- HfZrN$_{2}$O (space group I4mm): HSE06 bulk modulus K 168 GPa
- CrRu$_{3}$ (space group Pm$\bar{3}$m), uniaxial strain ∥ [001]: +2.4%: r2SCAN ρ 11.15 g cm⁻³, average nearest-neighbour interatomic distance 2.626 Å, shortest bond length from Ru to its first coordination sphere 2.626 Å, d$_{max}$ from Ru to its first coordination shell 2.669 Å, average Poisson strain -0.827 %
- Na$_{2}$BaSrB$_{2}$O$_{6}$ (space group Cm), under biaxial strain of +2% in the (100) plane, other dimensions fixed: PBEsol CBM effective mass 0.50 m0
- Ru$_{6}$Rh$_{4}$CuNi (space group P3m1): r2SCAN+rVV10 computed band gap E$_{g}$ 0.00 eV